DFT results

We ran DFT (r2SCAN) on V_O defect in the interface region of HfO₂ on GaAs(110) (5.4 Å from the upper (110) face of GaAs, interface 1, into amorphous HfO₂, 3 Hf bonded) (remark: one site in one model; a metastable level in HSE06; the glass itself may hold the carrier; not converged with the cell's size; a lower structure may be missing; the same calculation in HSE06 missed its lab check) and found that its +2/+1 trap level above the GaAs valence band edge is 0.85 eV.
We ran PBEsol on r²SCAN geometries on the recoil ejection of WF from the surface of tungsten (110) (clean starting surface, added fluorine coverage 7.1 nm⁻²) (WF kicked as a unit along the outward surface normal, shared ligands included, bound by 10 W-W, 1 W-F and 1 F-W bonds, W 1.55 Å below the topmost atom, 0.85 nm² supercell, T = 0 K) (remark: the same calculation in r2SCAN missed its lab check on differences between elements' cohesive energies) and found that its ΔE for removal of neutral WF to infinity (all atoms frozen) is 10.97 eV.
We ran rev-vdW-DF2 on an ordered monolayer of the alcohol C12H26O (R-OH → RO* + H*, R = dodecyl, H* on a surface anion) on clean AlN(101̄0) (3.24 molecules/nm², 1 per cell) (remark: this kind of calculation missed its lab check; such tilts were far too large) and found that its polar angle of the tail axis measured from the substrate normal is 55 degrees.
We ran optB86b-vdW on r²SCAN geometries on Cd migration by the interstitial mechanism in Ti3SiC2 [P63/mmc] (remark: not checked against measurements) and found that its in-plane migration barrier, (001) plane is 0.58 eV and its formation energy of the highest transition state for Cd migration, referenced to bulk Cd is 3.07 eV.